First-principles data

We ran a mean-field microkinetic model on optB88-vdW//rev-vdW-DF2 (worse than guessing on published processes) on thermal ALD of Ir on the Ir(111) surface from alternating pulses of Ir(CH2CHCH2)3 and 1,3-cyclohexadiene (CHD) (doses: 10 Pa for 2 s then 100 Pa for 10 s, with 5 s purges, chd: 1,3-cyclohexadiene) (remark: this model missed its lab check; the precursor already loosens a ligand as it lands; the model has no sink for the precursor's carbon, so any that stays limits growth; no growth of Ir, with solid C favoured; that may be false, as this functional puts deposition too far uphill) and found that its net Ir growth per cycle at 200 °C is 0.00 atoms/nm², its net Ir growth per cycle at 300 °C is 0.00 atoms/nm² and its net Ir growth per cycle at 400 °C is 0.00 atoms/nm².